DFT results

gas-phase reaction HfCpCl3 + HOSiH2OSiH2OH → Hf(OSiH2OSiH2OH)CpCl2 + HCl, second reactant: a molecular model of a pair of neighbouring silanols; surface modeled: silica by PW6B95-D3(BJ)//ωB97X-D3(BJ) (remark: not checked against measurements) => reaction enthalpy at 298 K -20.2 kJ/mol
gas-phase reaction Al(NEtMe)3 → Al(NHMe)(NEtMe)2 + C2H4 by ωB97M(2)//PBE0-D3(BJ) (remark: not checked against measurements) => reaction enthalpy at 298 K 78.3 kJ/mol